rutile TiO2 with 1 Be for Ti and 1 O vacancy in 8 formula units, lowest arrangement found, stress-free, space group P1, the ideal rutile cell's axes a ≤ b, single domain at 0 K and fixed strain / DFT (LDA) (remark: the same calculation in r2SCAN+rVV10 missed its lab check; the cell is polar, so this may be a frozen ferroelectric's response; undoped rutile TiO2 comes out much too soft) / large-signal permittivity along c over ±1 MV/cm: 51.4 / field-induced polarisation along c at 1 MV/cm, stiffer sense: 4.44 μC cm⁻² / energy storage density at 1 MV/cm in the stiffer direction along the c axis: 2.20 J/cm³ / change in c-axis polarization on applying 1 MV/cm along c with the softer polarity: 4.49 μC cm⁻² / stored energy density at 1 MV/cm along c (softer field polarity): 2.23 J/cm³
anatase polymorph of TiO2 with substitution of 1 Ti by Sc and 1 O by F in every 8 formula units, lowest arrangement found, stress-free, space group Cmm2, the ideal anatase cell's axes a ≤ b, single domain at 0 K and fixed strain / DFT (LDA) (remark: the same calculation in r2SCAN+rVV10 missed its lab check) / effective k value along b over ±1 MV/cm: 56.7 / P_ind along b at 1 MV/cm: 4.93 μC cm⁻² / ESD at 1 MV/cm along b: 2.45 J/cm³
TiO2 (rutile), (100) film strained 25% of the way to the lattice of WO2, space group Pnnm, the ideal rutile cell's axes, single domain at 0 K and fixed strain / DFT (LDA) (remark: the same calculation in r2SCAN+rVV10 missed its lab check; undoped rutile TiO2 comes out much too soft) / through-thickness large-signal dielectric constant κ for a ±1 MV/cm field swing: 143 / induced OOP polarization at a bias field of 1 MV/cm: 12.60 μC cm⁻² / dielectric energy storage density under a field of 1 MV/cm perpendicular to the film: 6.04 J/cm³
rutile (110) TiO2/SnO2 SL, 1 and 3 cation planes in turn, stress-free, space group Pm, the ideal rutile cell's axes a ≤ b, single domain at 0 K and fixed strain / DFT (LDA) (remark: the same calculation in r2SCAN+rVV10 missed its lab check; undoped rutile TiO2 comes out much too soft) / relative permittivity perpendicular to the layers, evaluated between ±1 MV/cm: 16.3 / induced dipole moment per unit volume perpendicular to the layers at 1 MV/cm: 1.36 μC cm⁻² / energy storage density at 1 MV/cm perpendicular to the layers: 0.67 J/cm³
perovskite compound PrAlO3, unstressed R-3c cell, pseudocubic setting a ≤ b ≤ c, monodomain, constant strain, 0 K / DFT-PBEsol (remark: not checked against measurements) / large-signal permittivity along c over ±1 MV/cm: 24.4 / polarization change ΔP along c under an applied field of 1 MV/cm: 2.07 μC cm⁻² / stored energy density at 1 MV/cm along the c axis: 1.04 J/cm³
rock-salt MgO supercell with 2 of its 16 Mg atoms replaced by Sr, one quasi-random cell, stress-free, space group Fmmm, pseudocubic axes a ≤ b ≤ c, single domain at 0 K and fixed strain / DFT-PBEsol (remark: not checked against measurements; r2SCAN+rVV10 misses the rise in permittivity seen in real (Be,Mg)O films) / large-signal permittivity along c over ±1 MV/cm: 19.9 / polarization change ΔP along c under an applied field of 1 MV/cm: 1.67 μC cm⁻² / stored energy density at 1 MV/cm along the c axis: 0.83 J/cm³
anatase TiO2 with 1 Ba for Ti and 2 F for O in 8 formula units, lowest arrangement found, stress-free, space group P-42m, the ideal anatase cell's axes a ≤ b, single domain at 0 K and fixed strain / r2SCAN+rVV10 with PBEsol's Born charges and ε∞ (remark: this method missed its lab check) / effective k value along b over ±1 MV/cm: 46.7 / P_ind along b at 1 MV/cm: 4.05 μC cm⁻² / ESD at 1 MV/cm along b: 2.01 J/cm³
perovskite compound CaHfO3, monodomain Pnma phase, (110) film biaxially strained by +2%, pseudocubic setting with a ≤ b, fixed-strain response at 0 K / r2SCAN+rVV10 with PBEsol's Born charges and ε∞ (remark: not checked against measurements) / through-thickness large-signal dielectric constant κ for a ±1 MV/cm field swing: 24.0 / induced OOP polarization at a bias field of 1 MV/cm: 2.04 μC cm⁻² / dielectric energy storage density under a field of 1 MV/cm perpendicular to the film: 1.02 J/cm³
perovskite SrTiO3 with 4 Ca for Sr in 8 formula units, one quasi-random cell, (001) film at -1% biaxial strain, space group Pm, pseudocubic axes a ≤ b, single domain at 0 K and fixed strain / DFT-PBEsol (remark: the same calculation in r2SCAN+rVV10 missed its lab check; the perovskite cell's tilts and polarity may come from its cation order; for one orientation of the dopants; the cell is polar, so this may be a frozen ferroelectric's response; omits the quantum motion that keeps real SrTiO3 non-polar) / through-thickness large-signal dielectric constant κ for a ±1 MV/cm field swing: 64.7 / out-of-plane induced polarization at 1 MV/cm (stiffer sense): 4.53 μC cm⁻² / out-of-plane energy storage density at 1 MV/cm (stiffer polarity): 2.18 J/cm³
perovskite compound CdTiO3, stress-free, space group Pna21, pseudocubic axes a ≤ b ≤ c, single domain at 0 K and fixed strain / DFT (LDA) (remark: the same calculation in r2SCAN+rVV10 missed its lab check; seems to include a switch that may be irreversible; the cell is polar, so this may be a frozen ferroelectric's response) / effective k value along b over ±1 MV/cm: 222 / P_ind along b at 1 MV/cm: 19.54 μC cm⁻² / ESD at 1 MV/cm along b: 7.70 J/cm³
rock-salt MgO supercell with 1 of its 16 Mg atoms replaced by Be, (001) film clamped to the lattice of VN, space group Cm, pseudocubic axes a ≤ b, single domain at 0 K and fixed strain / DFT (LDA) (remark: not checked against measurements; r2SCAN+rVV10 misses the rise in permittivity seen in real (Be,Mg)O films) / through-thickness large-signal dielectric constant κ for a ±1 MV/cm field swing: 12.7 / out-of-plane induced polarization at 1 MV/cm (stiffer sense): 1.03 μC cm⁻² / out-of-plane energy storage density at 1 MV/cm (stiffer polarity): 0.51 J/cm³
anatase TiO2 with 1 Nd for Ti and 1 interstitial H in 8 formula units, lowest arrangement found, stress-free, space group P1, the ideal anatase cell's axes a ≤ b, single domain at 0 K and fixed strain / r2SCAN+rVV10 with PBEsol's Born charges and ε∞ (remark: this method missed its lab check; the cell is polar, so this may be a frozen ferroelectric's response) / ΔD/(ε0 ΔE) along a between E = ±1 MV/cm: 49.0 / P(1 MV/cm) − P(0) along a in the stiffer sense: 4.19 μC cm⁻² / a-axis stored energy density U at 1 MV/cm for the stiffer polarity: 2.05 J/cm³ / induced polarization along the a axis at 1 MV/cm for the softer field polarity: 4.30 μC cm⁻² / a-axis stored energy density U at 1 MV/cm for the softer polarity: 2.11 J/cm³
Ba2ZrO4 (Ruddlesden-Popper), monodomain epitaxial (001) film, misfit strain +2%, P42/ncm symmetry, a ≤ b in the ideal RP setting, at 0 K and constant strain / r2SCAN+rVV10 with PBEsol's Born charges and ε∞ (remark: not checked against measurements) / through-thickness large-signal dielectric constant κ for a ±1 MV/cm field swing: 18.3 / induced OOP polarization at a bias field of 1 MV/cm: 1.53 μC cm⁻² / dielectric energy storage density under a field of 1 MV/cm perpendicular to the film: 0.77 J/cm³
perovskite compound LaScO3, (111) film biaxially strained by +2%, P21/c structure, pseudo-cubic cell with a ≤ b ≤ c, single domain, clamped at constant strain, 0 K / DFT-PBEsol (remark: not checked against measurements) / through-thickness large-signal dielectric constant κ for a ±1 MV/cm field swing: 33.3 / induced OOP polarization at a bias field of 1 MV/cm: 2.86 μC cm⁻² / dielectric energy storage density under a field of 1 MV/cm perpendicular to the film: 1.43 J/cm³
anatase TiO2 supercell of 8 formula units with 1 Lu and 1 Ta substituting for Ti, energetically most favorable arrangement found, stress-free cell (P2), referred to ideal anatase axes with a ≤ b, mechanically clamped single-domain response at 0 K / r2SCAN+rVV10 with PBEsol's Born charges and ε∞ (remark: this method missed its lab check; functionals disagree on whether it's polar; seems to include a switch that may be irreversible; the cell is polar, so this may be a frozen ferroelectric's response; its symmetry isn't settled) / effective k value along b over ±1 MV/cm: 102 / change in b-axis polarization from 0 to 1 MV/cm, for the stiffer sign of the field: 5.23 μC cm⁻² / energy storage density at 1 MV/cm along b, in the stiffer direction: 2.54 J/cm³ / induced polarization ΔP at E = 1 MV/cm in the more polarizable sense of b: 12.73 μC cm⁻² / energy storage density at 1 MV/cm along b, in the softer direction: 2.93 J/cm³
Ruddlesden-Popper Ca2TiO4, (001) film at -2% biaxial strain, space group Pbca, the ideal Ruddlesden-Popper cell's axes a ≤ b, single domain at 0 K and fixed strain / r2SCAN+rVV10 with PBEsol's Born charges and ε∞ (remark: this method missed its lab check) / through-thickness large-signal dielectric constant κ for a ±1 MV/cm field swing: 19.3 / induced OOP polarization at a bias field of 1 MV/cm: 1.62 μC cm⁻² / dielectric energy storage density under a field of 1 MV/cm perpendicular to the film: 0.81 J/cm³